Simulation summary

When FeNi7 [Fm-3m] is calculated with r2SCAN with spin–orbit coupling, the spin magnetisation is 1.09 T.

We ran r2SCAN with spin–orbit coupling on CrCo$_{7}$ [No. 225] and found that its spin magnetisation is 1.15 T.

When antiperovskite Mn3CuN [Pm-3m] is calculated with r2SCAN with spin–orbit coupling, the spin magnetisation is 2.04 T.

When FeCoRhGa [No. 216] is calculated with r2SCAN with spin–orbit coupling, the spin magnetisation is 1.16 T.